Computed values

formula	symmetry	system	method	remark	top optical phonon [cm⁻¹]
monoclinic KSeO$_{2}$F	P2$_{1}$/m, No. 11	uniaxial [100] strain of +1.6%	r2SCAN	without LO-TO splitting	908